DFT results

At the r2SCAN+rVV10 level, a surface Ru atom (bonded to 6 Al and 4 Ru, and to Cl of the adsorbate; 0.1 Å above the adsorbate-free surface's top heavy atom; one of 2 alike) beside intact adsorbed SiMe2Cl2 on clean RuAl(110) surface (coverage 1.00 per nm²) (remark: at best metastable, as a reacted form is lower) shows a d_min(Ru–Al) of 2.58 angstrom, a longest Ru-Al bond distance of 2.62 angstrom, a d_min(Ru–Ru) of 2.97 angstrom, a longest Ru-Ru bond distance of 3.04 angstrom and a d(Ru–Cl_ads) of 2.61 angstrom.